Computed values

r²SCAN+rVV10 run on free-standing (001) slab of monoclinic (P21/c) HfO2 with 6 cation layers, 2×1 cell, bare, doped with 2 Y for Hf and 1 O vacancy per 53 Å² cell, dopants in the second cation layer (remark: not checked against measurements; includes a move of the O vacancy to the surface) finished: solution energy relative to bixbyite Y2O3 and monoclinic HfO2 = 0.383 eV per Y, dopant-induced shift in the vacuum-level step ΔE_vac (dopant side minus far side) = -1.12 eV